First-principles data

clean α-quartz SiO₂(0001) with its dangling bonds closed by Si-O-Si linkages, reaction H2O → OH* + H* (dissociative adsorption), simulation cell of area 1.44 nm²; HSE06-D3(BJ)//r2SCAN+rVV10 with a CCSD(T) cluster correction (remark: not checked against measurements); adsorption energy before reaction (negative if bound) -0.18 eV